First-principles data

ωB97M-V//ωB97X-D3(BJ) run on gaseous Zn(SH)2, name: bis(sulfanyl)zinc finished: contribution of zinc 4s atomic orbitals to the molecular orbital holding the excess electron in the relaxed anion = 49 %, contribution of sulfur 3p atomic orbitals to the molecular orbital holding the excess electron in the relaxed anion = 24 %, residual weight of the relaxed anion's extra-electron orbital after projecting out the occupied free-atom shells = 24 %, r.m.s. radius of the attached electron's orbital in the geometry-optimised anion = 2.3 Å
ωB97M-V//ωB97X-D3(BJ) run on gaseous ZnH(SiH3), name: hydrido(silyl)zinc finished: contribution of zinc 4s atomic orbitals to the molecular orbital holding the excess electron in the relaxed anion = 27 %, contribution of silicon 3p atomic orbitals to the molecular orbital holding the excess electron in the relaxed anion = 15 %, contribution of hydrogen 1s atomic orbitals to the molecular orbital holding the excess electron in the relaxed anion = 14 %, contribution of silicon 3s atomic orbitals to the molecular orbital holding the excess electron in the relaxed anion = 5 %, residual weight of the relaxed anion's extra-electron orbital after projecting out the occupied free-atom shells = 39 %, r.m.s. radius of the attached electron's orbital in the geometry-optimised anion = 2.5 Å
ωB97M-V//ωB97X-D3(BJ) run on gaseous ZnMe(CH2Ph), name: (benzyl)(methyl)zinc (remark: the ion is at best metastable) finished: contribution of zinc 4s atomic orbitals to the molecular orbital holding the excess electron in the relaxed anion = 34 %, contribution of carbon 2p atomic orbitals to the molecular orbital holding the excess electron in the relaxed anion = 18 %, contribution of carbon 2s atomic orbitals to the molecular orbital holding the excess electron in the relaxed anion = 6 %, residual weight of the relaxed anion's extra-electron orbital after projecting out the occupied free-atom shells = 39 %, r.m.s. radius of the attached electron's orbital in the geometry-optimised anion = 2.9 Å
ωB97M-V//ωB97X-D3(BJ) run on gaseous Zn(SiH3), name: (silyl)zinc finished: contribution of zinc 4s atomic orbitals to the molecular orbital holding the excess electron in the relaxed anion = 41 %, contribution of silicon 3p atomic orbitals to the molecular orbital holding the excess electron in the relaxed anion = 32 %, contribution of silicon 3s atomic orbitals to the molecular orbital holding the excess electron in the relaxed anion = 13 %, residual weight of the relaxed anion's extra-electron orbital after projecting out the occupied free-atom shells = 11 %, r.m.s. radius of the attached electron's orbital in the geometry-optimised anion = 2.5 Å
ωB97M-V//ωB97X-D3(BJ) run on gaseous ZnH(NMe2), name: (dimethylamido)hydridozinc (remark: the ion is at best metastable) finished: contribution of zinc 4s atomic orbitals to the molecular orbital holding the excess electron in the relaxed anion = 36 %, contribution of hydrogen 1s atomic orbitals to the molecular orbital holding the excess electron in the relaxed anion = 17 %, residual weight of the relaxed anion's extra-electron orbital after projecting out the occupied free-atom shells = 39 %, r.m.s. radius of the attached electron's orbital in the geometry-optimised anion = 2.3 Å
ωB97M-V//ωB97X-D3(BJ) run on gaseous Zn(OAc)2, name: bis(acetato)zinc finished: contribution of zinc 4s atomic orbitals to the molecular orbital holding the excess electron in the relaxed anion = 60 %, contribution of oxygen 2p atomic orbitals to the molecular orbital holding the excess electron in the relaxed anion = 16 %, residual weight of the relaxed anion's extra-electron orbital after projecting out the occupied free-atom shells = 20 %, r.m.s. radius of the attached electron's orbital in the geometry-optimised anion = 2.0 Å